{"formula": "interstitial hydrogen near the GeO2/Ge(001) heterointerface", "case": "0.8 Å into the amorphous GeO2 from interface 1, bonded to 1 O at charge +1, bonded to 1 O at charge -1", "xc": "HSE06", "remark": "one site in one model; one charge is only metastable; the H stays a proton, with its electrons on the stack's own atoms; this method missed its lab check", "trap energy ET − EV for the +1/0 transition, referenced to the Ge valence band [eV]": 0.86, "EC − Et (+1/0, Ge) [eV]": -0.19, "E(+1/0) − EV, with EV of amorphous GeO2 [eV]": 4.39, "CTL (+1/0) depth below the a-GeO2 CBM [eV]": 0.80}